Calculated properties

According to DFT-r2SCAN, an Cu atom occupying an Ta site in amorphous Ru$_{50}$Ta$_{50}$ (site average) (remark: this method missed its lab check; a learned potential made the glass; only 2 sites gave a value; sites were chosen for an easy hop of the host's atom) has an excess activation energy of vacancy-mediated hopping over Ta's own (hop barrier difference less vacancy binding) of -0.30 eV.
At the optB88-vdW//r²SCAN+rVV10 level, tetrakis(dimethylamido)hafnium adsorbed on a full inhibitor layer of acetylacetone (enol) (bound by Hacac → C5H7O2* + ½ H2; 2.7 per nm²) on bare (111) face of copper (cell footprint 1.48 nm²) (remark: not checked against measurements; includes a rearrangement of the surface; the inhibitors move aside, over an unknown barrier) shows a molecular adsorption energy (negative if bound) of -1.60 eV.